First-principles data

amorphous In-Ga-Zn oxide (In:Ga:Zn = 2:3:1), O atom (neighbours Ga at 1.83 Å (which has 4 O), Ga at 1.91 Å (5 O), Zn at 1.91 Å (4 O); 1.79 Å from the defect) at an O vacancy (charge +2; the missing O was bonded to 1 In, 1 Ga and 1 Zn; nearest metals Zn at 1.7 Å, Ga at 1.9 Å, In at 2.3 Å, Ga at 3.5 Å and Ga at 3.8 Å) by LAK with a full core hole on r²SCAN geometries (remark: such values missed their lab check; a learned potential made the glass) → change in oxygen K-edge X-ray absorption onset energy from that of the same atom without the defect 0.59 eV, ΔE_centroid (O K-edge XAS, relative to the same atom without the defect) 0.14 eV